Calculated properties

crystal; space group; functional; ⟨q_Bader⟩(Cu) [e]; ⟨q_Bader⟩(S) [e]
CuS; F4̄3m; DFT-r2SCAN; 0.66; -0.66